First-principles data

LiBaTaSe4 (space group I222, orthorhombic) / r²SCANh / cell volume per atom 30.4 Å3/atom
Zr4NiZn (space group I422) / r2SCAN meta-GGA / crystallographic density D_x 7.08 g/cm3 / energy relative to the most stable decomposition products 41 meV per atom / cohesive energy (E_coh) 5.03 eV atom⁻¹ / density of states at the Fermi level 1.14 per eV per atom
caesium magnesium bromide (space group Pm-3m, cubic) / PBEsol, harmonic / lowest zone-centre optic phonon wavenumber calculated with PBEsol (negative when imaginary) 56 1/cm / PBEsol maximum zone-center phonon frequency without the nonanalytic term 189 1/cm / PBEsol-calculated frequency of the lowest-lying cell-doubling phonon (negative for an unstable mode) 25 1/cm / PBEsol frequency of the most unstable phonon mode (negative, or 0 if no mode is unstable) 0 1/cm / maximum phonon frequency (PBEsol) 252 1/cm / PBEsol mean phonon frequency ⟨ω⟩ 100 1/cm
LiNi3H4 (space group I4/mmm, tetragonal) / r2SCAN meta-GGA / cell volume per atom 6.2 Å3/atom
NbSeBr (space group R3m, rhombohedral) / r²SCAN+rVV10 / magnetic moment 0.00 μB per atom
PdPb9 (space group I4/m, tetragonal) / r2SCAN meta-GGA / formation enthalpy -0.06 eV atom⁻¹
ι-Ce7O12 / r2SCAN meta-GGA / crystallographic density D_x 6.57 g/cm3 / energy relative to the most stable decomposition products -22 meV per atom / cohesive energy (E_coh) 7.01 eV atom⁻¹ / density of states at the Fermi level 1.57 per eV per atom
YbMgPb (space group Pnma) / r2SCAN meta-GGA / crystallographic density D_x 8.30 g/cm3 / energy relative to the most stable decomposition products -91 meV per atom / cohesive energy (E_coh) 2.71 eV atom⁻¹ / density of states at the Fermi level 0.57 per eV per atom
Cs2AuScBr6 (space group I4/mmm) / r²SCAN+rVV10 / crystallographic density D_x 4.92 g/cm3 / energy relative to the most stable decomposition products 102 meV per atom / cohesive energy (E_coh) 3.46 eV atom⁻¹
Prussian blue analogue CdPd(CN)6 / r2SCAN meta-GGA / formation enthalpy 0.46 eV atom⁻¹
Mg3Au2In3 (space group P4/mmm) / GGA-PBE / modulus of rigidity (G) 14 GPa / Young's modulus 37 GPa
Y4Ge2BrCl3 (space group R3m) / HSEsol / cell volume per atom 27.8 Å3/atom